First-principles data

| Compound | Symmetry | System | observed | Theory | Formation enthalpy [eV per atom] |
|---|---|---|---|---|---|
| AlAsO4 | Cmmm | - | AlAsO4 (P3121): formation enthalpy = -1431.1 kJ/mol, or -2.4721 eV/atom (298.15 K) | r2SCAN meta-GGA | -2.16 |
| Pt2Dy2O7 | Fd-3m | - | - | r2SCAN meta-GGA | -2.27 |
| V4Al6Ca5O24 | C2 | - | - | HSE06 hybrid DFT | -2.90 |
| Ta4WMo2As2 | I4/mmm | - | - | r2SCAN+rVV10 | -0.30 |
| Sn2SrAs2 | R-3m | - | - | rev-vdW-DF2 | -0.60 |
| α-Fe2O3 | - | - | formation enthalpy = -823 kJ/mol, or -1.71 eV/atom (298 K) | HSE06 hybrid DFT | -1.76 |
| W16Zr7SbO64 | R3 | - | - | r2SCAN meta-GGA | -2.57 |
| GaAlS3 | Cmc21 | - | - | r2SCAN+rVV10 | -1.03 |
| KNa2Cu2AgP2 | C2/m | - | - | r2SCAN meta-GGA | -0.42 |
| PbBi5O19N4F | P1 | non-spin-polarized | - | optB86b-vdW | -0.94 |
| Sn2KI4Br | I4/mcm | - | - | r2SCAN meta-GGA | -0.88 |
| Ni2Rb3Se4 | C2 | - | - | r2SCAN meta-GGA | -0.83 |
| BeNa2I4 | I-42m | - | - | r2SCAN+rVV10 | -1.03 |
| BiNa2KTe3 | P213 | - | - | r2SCAN meta-GGA | -0.86 |
| FeB-type ZrSi | - | - | formation enthalpy = -37 kcal/mol (FeB type, 298 K) | r2SCAN meta-GGA | -0.98 |
| Bi3LiO3SICl | P21/m | - | - | r2SCAN+rVV10 | -1.28 |